DFT results

Compound, Case, Theory, Remark, Result
formation of Co(CO)2(NO)* and CO* from Co(CO)3(NO)* on the Co/Si-terminated (100) facet of CoSi already carrying 13.7 Si adatoms per nm², 1.17 nm² cell, harmonic transition-state theory on rev-vdW-DF2, "this method missed its lab check on clean surfaces' barriers; may be too fast, as any rise to the separated fragments isn't counted", log10 of the probability of reaction per surface impingement from the gas at 300 °C 0.0
reaction SiH3CH3* → SiH2CH3* + H* on Si-terminated MnP-type RhSi(011) (axes b < a < c) precovered with 4.4 PF3 per nm², 1.58 nm² cell, harmonic transition-state theory on optB88-vdW//rev-vdW-DF2, the same calculation in rev-vdW-DF2 missed its lab check on clean surfaces' barriers; any barrier to entering the layer is left out, log10 of the unblocked reaction probability per gas-surface encounter at 300 °C (no blocking by the layer) -2.9
the reaction Si3H8* → SiH3SiHSiH3* + H* on Si-terminated NbSi2(10-12) precovered with 9.1 Cl per nm², 1.53 nm² cell, harmonic transition-state theory on optB88-vdW//rev-vdW-DF2, "the same calculation in rev-vdW-DF2 missed its lab check on clean surfaces' barriers; the layer has a lower arrangement that the search missed; the barrier may be too high, as the path starts above the reactants' lowest state; the surface itself rearranges; the layer rearranges into a higher form than its reference, and a lower one may exist; the search may have missed a lower arrangement of the layer; may include a further rebuilding of the surface", log10 of the unblocked reaction probability per gas-surface encounter at 300 °C (no blocking by the layer) -20.3
reaction HCHO* → HCO* + H* on Ru(0001) precovered with 1.3 COD per nm², "1.59 nm² cell, cod: 1,5-cyclooctadiene", harmonic transition-state theory on r2SCAN+rVV10//rev-vdW-DF2, the same calculation in rev-vdW-DF2 missed its lab check on clean surfaces' barriers; any barrier to entering the layer is left out, log10 of the unblocked reaction probability per gas-surface encounter at 300 °C (no blocking by the layer) 0.0
the reaction N2* → 2 N* on Mo(321) precovered with 12.6 NH per nm², 1.11 nm² cell, harmonic transition-state theory on optB88-vdW//rev-vdW-DF2, "the same calculation in rev-vdW-DF2 missed its lab check on clean surfaces' barriers; the barrier may be too high, as the path starts above the reactants' lowest state; the layer rearranges into a higher form than its reference, and a lower one may exist; any barrier to entering the layer is left out", log10 of the unblocked reaction probability per gas-surface encounter at 300 °C (no blocking by the layer) -5.2
elementary step *HCOOH → *COOH + *H on Rh(111) in the presence of 1.9 adsorbed MeCp per nm², 1.57 nm² cell, harmonic transition-state theory on r2SCAN+rVV10//rev-vdW-DF2, the same calculation in rev-vdW-DF2 missed its lab check on clean surfaces' barriers; any barrier to entering the layer is left out; the slab's lower magnetic state isn't used, log10 of the unblocked reaction probability per gas-surface encounter at 300 °C (no blocking by the layer) -0.1
dissociation of adsorbed Ti(CH3)Cl3 into adsorbed Ti(CH2)Cl3 and adsorbed H on the Al-terminated (110) surface of Al3Ti precovered with 17.1 H per nm², 1.4 nm² cell, harmonic transition-state theory on optB88-vdW//rev-vdW-DF2, "the same calculation in rev-vdW-DF2 missed its lab check on clean surfaces' barriers; the search may have missed a lower arrangement of the layer; a lower path may have been missed; any barrier to entering the layer is left out; may be too fast, as any rise to the separated fragments isn't counted", log10 of the unblocked reaction probability per gas-surface encounter at 300 °C (no blocking by the layer) -4.8
"dissociation of adsorbed SiH2I2 into adsorbed SiH2I and I on the Br-covered, Si-terminated Mo3Si(110) surface (7.4 Br nm⁻²)", 1.35 nm² cell, harmonic transition-state theory on rev-vdW-DF2, "this method missed its lab check on clean surfaces' barriers; the layer rearranges into a higher form than its reference, and a lower one may exist; any barrier to entering the layer is left out", log10 of the unblocked reaction probability per gas-surface encounter at 300 °C (no blocking by the layer) -15.7